Simulation summary

second intermediate in the aqueous oxidation of the Ge-Ge bond of Ge(OH)2-Ge on an edge of a ten-atom cage cut from germanium and capped with H, as on a (100) face (a cluster model of germanium) by peracetic acid, 3 further explicit waters, etchant at 1 mol/L, multistep oxidation; at this point: adduct by B3LYP-D4/C-PCM => Ge–Ge distance to the leaving group 2.460 Å
AlClI2 adsorbed on Al/Cu-terminated θ-CuAl2(101) by detailed balance with unit sticking on r2SCAN+rVV10//rev-vdW-DF2 (remark: the same calculation in rev-vdW-DF2 missed its lab check on binding energies; some starts fell apart, so it may be short-lived) => log10 of the rate constant for desorption in s⁻¹ at 200 °C -4.7, log10 of the rate constant for desorption in s⁻¹ at 300 °C -1.0, log10 of the rate constant for desorption in s⁻¹ at 400 °C 1.6
silicon (100) surface (2×1) whose dimers each carry one hydrogen atom and one OH group, with all the groups on the same side of the row, N atom (in a molecule with no bond to the surface; bonded to H, N and C) of intact adsorbed benzotriazole, 0.85 nm⁻² coverage by r2SCAN ΔSCF on r2SCAN+rVV10 geometries (remark: not checked against measurements; the surface is metastable, as it has a lower form; less sure, as electrons probably drifted into a level that the hole pulls down) => core-level N 1s binding-energy shift (relative to N bonded to H, C and N in gaseous benzotriazole) -0.51 eV, final-state (screening) part of the N 1s shift (relative to N bonded to H, C and N in gaseous benzotriazole) -1.34 eV
wet-etch step in which aqueous Cl⁻ breaks the Ti-O bond of the TiO2 cluster model Ti(OH)3-OTi(OH)3, 3 additional explicit waters, etchant concentration 1 mol/L, via initial coordination of the entering group to the metal by ωB97M-V/C-PCM//B3LYP-D4 (remark: this method missed its lab check; the change with temperature is unreliable; the metal has fewer neighbors than in many solids, so may react far more easily than its film; the metal may hold too few waters; ωB97M-V's barriers on metals are below measured ones; forms with a further bridge, which can be much lower, were left out) => log₁₀(k_TST/s⁻¹) per bond (80 °C, [etchant] = 1 M) 3.3
I transfer to the surface (AlI3* → AlI2* + I*) on the Al-terminated Al3Ti(110) slab with a preadsorbed Ti layer of 17.9 atoms nm⁻², cell cross-section 1.4 nm^2 by r2SCAN+rVV10//rev-vdW-DF2 (remark: the same calculation in rev-vdW-DF2 missed its lab check on clean surfaces' barriers; the surface itself rearranges; the program warned about an electronic state; the saddle is mainly another motion than the bond's breaking; further bonds break past the saddle) => transition-state energy relative to the gas-phase reactant -4.26 eV
amorphous In-Zn oxide (In:Zn = 1:1), O atom (of a hydroxyl; neighbours Zn at 2.00 Å (which has 4 O), In at 2.20 Å (5 O), In at 2.22 Å (5 O); H at 1.009 Å; 1.01 Å from the defect) at an O vacancy holding two H (charge +2; as one H on metal and a hydroxyl; the missing O was bonded to 2 In and 2 Zn; nearest metals Zn at 1.9 Å, In at 2.1 Å, Zn at 2.6 Å, In at 3.0 Å and In at 3.6 Å) by LAK ΔSCF on r2SCAN geometries (remark: a learned potential made the glass; without the cell's charged background, about 0.2 eV higher per unit of positive charge) => O 1s core-level binding energy shift relative to the O average in the defect-free film 1.75 eV
amorphous In-Ga-Zn-O (In:Ga:Zn = 2:3:1), O atom (bonded to 3 In and 1 Zn; 3.98 Å from the defect) at interstitial H (charge +1; as a hydroxyl; nearest metals Ga at 2.4 Å, In at 2.5 Å, Ga at 2.5 Å, Ga at 2.8 Å and Ga at 3.0 Å) by HSE06 on r2SCAN geometries (remark: such values missed their lab check; a learned potential made the glass; includes a lasting rearrangement of the glass) => C_Q(¹⁷O) 3.10 MHz
a single Sn adatom on monolayer 1T-PtSe2 by transition-state theory on rev-vdW-DF2 with r2SCAN+rVV10's prefactor (remark: the same calculation in r2SCAN+rVV10 missed its lab check on barriers; only a scale, as the barrier is under 3 kT) => single-path hopping rate in the most favorable direction at 400 °C 1.2e+11 s⁻¹
gas-phase dissociative ionization e⁻ + GaMe2(tBu) → GaMe2⁺ + tBu + 2 e⁻ by CCSD(T)//ωB97X-D3(BJ) (remark: not checked against measurements) => thermochemical threshold Eth(0 K) 8.81 eV
HfSiO4 (I41/amd, tetragonal), boron-boron pair (B_Si–B_Si), charge -1, spin 1/2, about C1 symmetry, nucleus: Si with 4 O at 1.62 to 1.63 Å, 3.21 Å from the atom with the most spin by HSE06 (remark: this charge is never the stable one; the isotropic part lacks core polarization) => ²⁹Si isotropic hyperfine coupling constant 0.85 MHz, ²⁹Si anisotropic hyperfine parameter b (with A∥ = a + 2b) -0.36 MHz
HfC (Fm-3m, cubic), cleavage along the (100) plane, hafnium and carbon in the top layer of each fracture surface, split between planes spaced 2.32 Å apart by r²SCAN (remark: not checked against measurements) => relaxed cleavage energy (sum over both faces, 1×1 cell) 3.73 J m⁻², ideal work of separation W_sep to create two unrelaxed surfaces 3.93 J m⁻², σ_max of the rigid traction–separation curve 30.4 GPa, crack opening at the maximum of the traction–separation curve 0.45 Å, ideal work of separation per severed bond (no relaxation) 1.32 eV
BAs (F-43m, cubic), N_As at the B core of the 30° Shockley partial dislocation, Burgers vector 1/6⟨112⟩, line along ⟨110⟩, glide plane (111), core structure: glide set, with its core atoms paired along the line, one defect per 13.5 Å of line by r²SCAN (remark: this method missed its lab check in Si) => binding energy to the dislocation (positive = attractive) at a Fermi level 0.11 eV above the VBM 0.73 eV, binding energy to the dislocation (positive = attractive) at a Fermi level 0.7 eV above the VBM 0.73 eV
α-Al2O3(0001) (hydroxylated, bridging OH: 15.3 nm⁻²), band of the bend of OH bonded to two Al (the higher in wavenumber of 2 such; 2 modes per cell) at the reacting site after the step O-H* + HfBr4 → O-HfBr3* + HBr, supercell cross-section 1.4 nm² by r2SCAN+rVV10 (remark: such values missed their lab check in r2SCAN+rVV10; the product may have lower forms) => intensity-weighted ⟨ν̃_harm⟩ 939 1/cm
SrTiO3 glass, reaction Ti-O + NH3 → Ti-NH2 + H-O of one molecule with one Ti-O bond, at one 1.83 Å bond picked as typical, with the attacked Ti bonded to 5 O, and the leaving O to 2 Ti and 2 Sr at angles of 90°, 94° and 129° to the bond, at the transition state by r2SCAN+rVV10 (remark: a learned potential made the glass; other bonds change too; the attacked bond doesn't fully break) => partial-Hessian imaginary frequency (remaining host atoms fixed) 825 1/cm, r(Ti_attacked–O_leaving) 2.13 Å, d(Ti–N) between the attacked atom and the N from the molecule 2.15 Å, distance between the N of the molecule and the transferred H 1.28 Å, distance between the leaving O and the transferred H 1.20 Å
Ag(111)-supported Mg6 cluster, without surface reaction by RPBE (remark: the same calculation in r2SCAN+rVV10 missed its lab check) => E(heaped or upright) − E(flat-lying) 0.08 eV
bare GaAs(001)-c(4×4)α, reaction H2S(g) → SH* + H* (dissociative adsorption; SH goes to the Ga atom and H to the As atom) at the two atoms of one dimer (bare Ga and bare As), central member of a block of dimers, supercell area 1.28 nm² by r2SCAN+rVV10 (remark: not checked against measurements) => adsorption energy prior to reaction, negative for binding -0.67 eV, E(product) − E(separated reactants) -0.77 eV
cleavage of the scandium-nitrogen (Sc-N) bond of the ScN model cluster Sc(OH)2(H2O)-NHSc(OH)2(H2O) by H2O2 in water, the O-O bond of H2O2 remaining whole, 3 additional explicit waters, etchant concentration 1 mol/L, via initial coordination of the entering group to the metal by ωB97M-V/SMD//B3LYP-D4 (remark: this method missed its lab check; the metal has fewer neighbors than in many solids, so may react far more easily than its film; the metal may hold too few waters; ωB97M-V's barriers on metals are below measured ones; forms with a further bridge, which can be much lower, were left out) => electronic part (gas phase) of the Gibbs activation barrier at 25 °C 25.4 kJ mol⁻¹, continuum solvation contribution to the Gibbs energy of activation at 25 °C 27.3 kJ mol⁻¹, zero-point vibrational energy (ZPVE) contribution to the Gibbs energy of activation at 25 °C -0.7 kJ mol⁻¹, contribution of the entropy of activation to ΔG‡ at 25 °C (−TΔS‡) 8.9 kJ mol⁻¹
adsorbate-free β-Si3N4(0001), Xe atom (bonded to Si of the surface) of reacted XeF2 (split into Xe (on Si) and 2 × F (on Si)), 0.67 nm⁻² coverage by PBEsol ΔSCF on r2SCAN+rVV10 geometries (remark: not checked against measurements; the surface is metastable, as it has a lower form; other products may be lower; less sure, as electrons probably drifted into a level that the hole pulls down) => Xe 3d5/2 binding energy shift relative to Xe bonded to 2 F in gas-phase XeF2 -3.38 eV
clean (100) surface of TiN, one impact of a neutral 5 eV Cl atom, normal incidence, impact line 1.08 Å from a top N atom and 1.12 Å from a Ti atom 0.2 Å below the top, slab at 0 K by r2SCAN molecular dynamics (remark: not checked against measurements; one trajectory, not a mean) => energy along the normal that the reflected Cl lacks to escape 2.24 eV, lateral kinetic energy of the reflected Cl (as it comes clear) 1.04 eV
bare, unpassivated amorphous InGaZnO4, N atom (in C4H12HfN2; bonded to 2 C and Hf) of the adsorbed product of the step Hf(NMe2)3* → Hf(NMe2)2* + NMe2* (earlier: Hf(NMe2)4 dissociates at its bond to NMe2), 0.86 nm⁻² coverage by r2SCAN on r2SCAN+rVV10 geometries (remark: one small patch, and a learned potential made the glass; the product may have lower forms) => Bader effective charge of nitrogen in the ground state -1.31 e, final-state partial charge on N from Bader analysis, including the charge of the core hole -1.20 e, increase in the adsorbate's Bader electron population with the core hole (an overestimate of the charge transfer) 0.26
diffusion of H along the Ru(0001)–TiN(111) coincidence boundary, TiN being N-terminated, coincidence-site match of 16:13 surface cells, θ = 13.9°, TiN strain 0.3%, 0.3% by r²SCAN (remark: this method missed its lab check; an idealized interface) => energy of H in the substitutional position above its ground-state configuration there 0.23 eV, energy of H in the interstitial position above its ground-state configuration there 0.00 eV
cleavage of surface-bound AlH into adsorbed Al and H atoms on the Al-terminated (100) facet of NiAl by rev-vdW-DF2 => length of the breaking Al-H bond in the transition state 2.79 Å, abs(ν_imag) at the TS, rigid slab 443 1/cm, net Bader charge of the adsorbate at the transition state -0.66 e, ZPE(TS) − ZPE(reactant state) -0.04 eV
bilayer of α-In2Se3-type Ga2Te3 (fourfold side up) on α-In2Se3-type Ga2Te3 (fourfold side down) sliding from AbBcA BcAaB to AbBcA CaBbC stacking, stacking listed bottom to top, anions in uppercase by optB86b-vdW (remark: not checked against measurements; rough, as the gap is nearly or fully closed; a layer's own planes slip at some shifts, so it may keep its form only by symmetry; sensitive to the choice of valence shells) => interlayer binding energy (in AbBcA BcAaB stacking) 23.40 meV/Å²
t-phase Hf0.25Zr0.75O2 (P42/nmc) with 6.25% Sr (cation-site basis) and 3.12% compensating O vacancies (O-site basis), fully relaxed, single Zr23Hf7Sr2O62 SQS by r2SCAN+rVV10 (remark: not checked against measurements; the tetragonal cell is distorted, and is tetragonal only on average; nearer to cubic than to tetragonal) => bulk modulus K (VRH) 205 GPa, Hill shear modulus, GH 88 GPa